Simulation summary

With rSCAN, we obtain for PbSi₃Ge₄ (P3m1) (remark: doubtful: it includes the strain energy of another functional's geometry) a formation energy of 0.19 eV per atom.
Calculations on indium monotelluride (InTe) (C2/m) with PBE+D3(BJ) (remark: without LO-TO splitting) yield a highest zone-center phonon of 183 cm⁻¹.